Computed values

Crystal, Symmetry, Case, Method, Average volume per atom [Å³ per atom]
Pb6S5Se, "C2/m, no. 12", +3% biaxial strain in the (100) plane, PET-OMat-S (machine-learned potential), 28.6
Nb3Ta2P5, "R-3m, no. 166", -, r²SCAN, 16.3